[DFT (r2SCAN)] Hf2TiVO8 (Cm), -2.25% [001] uniaxial strain, lateral dimensions fixed: maximum spin magnetic moment on a single atom = 1.004 μB, applied uniaxial stress (σ > 0 for tension) = -6.808 GPa
[DFT (r2SCAN)] ordered Sn0.125Si0.375Ge0.5 (I2_12_12_1): a-axis length = 5.681 Å, b = 5.692 Å, lattice constant c = 22.70 Å, crystallographic density D_x = 4.465 g/cm3, average nearest-neighbor distance = 2.434 Å
[AM05] Mg2SiGeO6 (Cm): volume = 11 Å³/atom
[rev-vdW-DF2] Pt3TeSe5 (P31m), +3% [11-20] uniaxial strain, lateral dimensions fixed: average nearest-neighbor distance = 2.570 Å, shortest Se–X distance (X in the first shell) = 2.552 Å, longest Se bond length in the first coordination shell = 2.608 Å
[PBE+D3(BJ)] NaBBr4 (Cmcm) (remark: doubtful: it relaxed to a cell whose proportions differ from the given one's by over 8%): calculated energy band gap = 4.1 eV
[DFT-PBEsol] RbFe2Bi2 (I4/mmm), ferromagnetic configuration: density of electronic states g(E) within roughly 0.4 eV on either side of the Fermi level = 0.525 states/eV per atom, spin polarisation of the electronic states near the Fermi level = 0.85 %, maximum spin magnetic moment on a single atom = 2.252 μB
[DFT-PBE] Li4SrTe2Br2 (P4/mmm): crystallographic density D_x = 3.252 g/cm3, average nearest-neighbor distance = 2.804 Å, a-axis length = 4.695 Å, lattice constant c = 12.29 Å, average of the 4 shortest interatomic distances from the Te site = 2.628 Å
[DFT (LDA)] zinc blende ZnO, (111) plane strained biaxially by +3%: harmonic mean of the directional hole effective masses = 0.352 m0, energy relative to the unstrained structure = 16.26 meV/atom, average in-plane stress (tensile positive) = 7.491 GPa; vs observed: unstrained ZnO (wurtzite, P63mc): hole mass 0.59 m_e